- MgCd2Se3 (Cc): PET-OMat-S (machine-learned potential) heat of formation -0.83 eV/atom
- orthorhombic PbGaBO₄ (#62): DFT-r2SCAN heat of formation -2.12 eV/atom
- tetragonal Rb₂TiCl₄Br₂ (#139): SevenNet-0+D3(BJ) (machine-learned potential) heat of formation -1.93 eV/atom
- tetragonal Zr₂TiGe₂ (#127): DFT-PBEsol heat of formation -0.85 eV/atom